{"compound": "TaW", "space_group": "Fd-3m", "system": "(110) surface, 6.8 Å film", "method": "r²SCAN+SOC", "work function φ [eV]": 4.83}